DFT results

RuCoSi3 [P-4c2] by GGA-PBE -> ΔHf -0.39 eV/atom